LC-ωPBE-D3(BJ)/SMD//B3LYP-D4 gives Si-N bond scission by aqueous NH3 in Si(NHSiH3)2F-NHSiH3 (a model cluster for Si3N4) (plus 3 explicit H2O, etchant conc. 1 M, proceeding associatively on a path other than the lowest found) (remark: this method missed its lab check; ωB97M-V's Si-N barriers are far below those from measured etch rates) a free energy of activation ΔG_act (25 °C, max. rise from reactants or any prior minimum) of 81.5 kJ mol⁻¹. r2SCAN with semicore states predicts that a Zn atom (bonded to 4 O at 1.90 to 2.01 Å) in amorphous InGaZnO4 with a low mass density of 4.75 g cm⁻³ (quenched sample no. 8, free of defects) (remark: such values missed their lab check; a learned potential made the glass) has a ⁶⁷Zn quadrupolar coupling constant C_Q of -12.2 MHz. ωB97X-D3(BJ) gives gaseous CoH2⁻ (triplet, anion of: cobalt dihydride) a stockholder (Hirshfeld) charge on Co of -0.44 e, a Hirshfeld charge q(H) per atom of -0.28 e, a Hirshfeld Nα − Nβ for the Co atom of 2.00 and a Hirshfeld spin population per H atom of 0.00. B2GP-PLYP-D3(BJ)//ωB97X-D3(BJ) predicts that the gas-phase dissociation YCl3(OMe2) → YCl3 + Me2O (remark: not checked against measurements) has a bond dissociation energy D_0 of 1.52 eV. HSE06 gives F-for-S substitution in a freestanding 2H-phase WS2 monolayer (remark: such sites, shapes and spins missed their lab check) a net magnetic moment from spin at q = +1 of 0.0 μ_B, a d_min(F–W) in charge state +1 of 2.20 Å, a Bader charge of the F atom in charge state +1 of -0.73 e, a net magnetic moment from spin at q = 0 of 1 μ_B, a d_min(F–W) in charge state 0 of 2.13 Å and a Bader charge of the F atom in charge state 0 of -0.74 e. B3LYP-D4/C-PCM predicts that the transition state in the aqueous cleavage of the As-O bond of As(OH)2-OAs(OH)2 (a cluster model of the native oxide of a III-V compound of As) by H3PO4 (3 further explicit waters, etchant at 1 mol/L, direct path with no adduct; at this point: As-O forms and As-O breaks) has an interatomic distance r(As-O) for the bond to the departing group of 2.129 Å, an imaginary frequency magnitude of 53 cm-1, an internuclear distance of the nascent As–O bond of 2.318 Å and an angle of the bond being formed to the leaving-group bond of 173 °. ωB97M-V//r2SCAN+rVV10 predicts that TiCl4 adsorbed on hydroxylated MgO(111), with 13.1 bridging OH per nm² (coverage 1.09 per nm², intact) (remark: not checked against measurements; a bond of the surface opens) has an energy of adsorption, negative when adsorption is favorable of -1.93 eV. r2SCAN+rVV10 predicts that the etch step *AlBr + *Br → AlBr2(g) (the Al is an adatom, and takes Br from the terrace) on NiAl(110) with a terrace Br coverage of 1.1 nm⁻² (surface unit cell of 0.92 nm²) has an aluminum-bromine distance in the transition-state geometry, for the bond that forms of 2.90 Å, a Ni–Br distance at the saddle point, shorter of two bonds broken by the reaction of 2.68 Å, a Ni-Br distance at the transition state, a bond that the reaction breaks, longer of two of 4.50 Å and a lower bound on the imaginary frequency of the first-order saddle point of 55 cm-1. LDA on r2SCAN+rVV10 geometries gives a free-standing (111) film of 5 cation layers cut from polar orthorhombic (Pca21) HfO2 (polar axis c, with 1 × (F⁻ added on the positive face and H⁺ added on the negative face) per 45 Å² cell) (remark: not checked against measurements) a surface energy γ (mean of both faces, relative to the crystal and free HF at 0 K) of 1.10 J/m^2, an energy measured from the monoclinic (P21/c) bulk and a reservoir of free HF at 0 K of 358.2 meV per cation, a bulk energy of the parent phase with respect to monoclinic P21/c bulk of 48.6 meV per cation and a HF adsorption energy per pair of charges placed on the faces, relative to the clean slab (negative if exothermic) of -3.165 eV. r2SCAN gives a Ga atom (neighbours O at 1.87, 1.90, 1.92, 2.01 and 2.02 Å; nearest metal Ga at 2.88 Å; 5.08 Å from the defect) at an O vacancy (charge +1; the missing O was bonded to 1 In, 2 Ga and 1 Zn; nearest metals Ga at 1.8 Å, In at 2.4 Å, Ga at 2.4 Å, Zn at 2.4 Å and Ga at 3.5 Å) in a-In–Ga–Zn–O with cation ratio In:Ga:Zn = 1:2:1 (remark: not checked against measurements; a learned potential made the glass; this method's Ga and In couplings were 30 to 70% too small in two measured radicals; the isotropic part lacks core polarization; this form is never the stable one in HSE06) an isotropic component of the ⁶⁹Ga hyperfine coupling tensor of 54.8 MHz, a principal ⁶⁹Ga hyperfine coupling constant of smallest magnitude of 53.0 MHz, a ⁶⁹Ga hyperfine tensor eigenvalue of second-largest magnitude of 53.2 MHz and a largest-magnitude principal component of the gallium-69 hyperfine interaction of 58.2 MHz. r2SCAN-D4//ωB97X-D3(BJ) gives the gas-phase dissociative ionization e⁻ + SiH3CH2SiH2Me → SiH3CHSiH2CH3⁺ (rearranged) + H + 2 e⁻ (parent molecule: 1,3-disilabutane) (remark: not checked against measurements) a thermodynamic energy threshold E_thr at 0 K of 10.04 eV. r2SCAN+rVV10//rev-vdW-DF2 predicts that CCCC* → 2 C2* on Al-terminated Al3Ti(110) (remark: the same calculation in rev-vdW-DF2 missed its lab check) has an activation energy (Ea) relative to the adsorbed reactant state of 0.83 eV. r2SCAN+rVV10 predicts that an unsupported (-111) nanosheet comprising 5 cationic layers of m-Hf0.5Zr0.5O2 (P21/c) (alternating Hf and Zr planes, 1 H2O adsorbed per 44 Å² cell on each surface) (remark: not checked against measurements; sensitive to the arrangement of H; the k-mesh can miss a band edge) has a bulk-referenced EA on the higher-vacuum-level side of the slab of 2.75 eV and a bulk-referenced electron affinity (lower-vacuum-level side) of 2.18 eV. RPBE//r2SCAN+rVV10 gives the reaction HF(g) → F(surface) + 1/2 H2(g) on F-adsorbed W(110) (θ = 14.2 F/nm², initially adsorbate-free surface) (surface unit cell of 0.85 nm²) (remark: r2SCAN+rVV10 missed its lab check) a coverage-averaged reaction energy, 0 → this coverage of -0.72 eV. r2SCAN on r2SCAN+rVV10 geometries gives the reaction Si-H + HF → Si-F + H2 of one molecule with one Si-H bond in Si-rich a-SiN:H with 13 at.% H (Si52N56H16 model) (one site selected for low TS energy, d(Si–H) = 1.47 Å, attacked Si with 1 H and 3 N neighbors, leaving H with 1 Si) (remark: the same calculation in r2SCAN+rVV10 missed its lab check on reaction energies; the glass is a bond-switching model) an energy change on reaction (starting from the free gas and the empty glass, by-product lost to the gas phase, negative if energetically favoured) of -1.39 eV. transition-state theory on rev-vdW-DF2//r2SCAN+rVV10 gives the reaction Ru(tmm)(CO)3 → Ru(tmm)(CO)2* + CO (Ru(tmm)(CO)3 = tricarbonyl(trimethylenemethane)ruthenium) at a full inhibitor layer of butylamine (bound by BuNH2 → C4H11N*; 1.7 per nm²), less one molecule per cell, on amorphous Si3N4 surface with 4.3 NH2 nm⁻² and 4.3 NH nm⁻² (surface cell area 1.16 nm², p = 10 Pa) (remark: not checked against measurements; a lower path may exist; an unconfirmed saddle; its edge-sharing tetrahedra may be unusually reactive; one patch of a glass that a learned potential made; other bonds change too; the slab has a lower form; the top may be a constrained point on the way into the layer; with estimated vibrations) a log10 of the site-normalized net reaction rate in s⁻¹ at 150 °C, with competing channels neglected of -12.4, a log10 of the site-normalized net reaction rate in s⁻¹ at 250 °C, with competing channels neglected of -10.1 and a log10 of the site-normalized net reaction rate in s⁻¹ at 350 °C, with competing channels neglected of -8.5.